Computed values

Tb3FeB7 (Cmcm) was studied in r²SCAN, where its zz component of the Fe electric-field-gradient tensor in its principal axis system equals 2.37 ×10²¹ V/m² and its ηQ(Fe) equals 0.96.